{"formula": "SrCaNi5Zn5", "sg": "Cmm2", "xc": "PBE", "enthalpy of formation [eV per atom]": -0.24}
{"formula": "calcite-type aluminium orthoborate", "xc": "r2SCAN", "enthalpy of formation [eV per atom]": -2.96}
{"formula": "Ni4AgPdSn2", "sg": "R3m", "xc": "LDA", "remark": "doubtful: it includes the strain energy of another functional's geometry", "enthalpy of formation [eV per atom]": -0.07}
{"formula": "rhombohedral ZnMg₃Ge₂O₈", "sg": "R-3m", "xc": "MACE-MPA-0 (machine-learned potential)", "enthalpy of formation [eV per atom]": -2.28}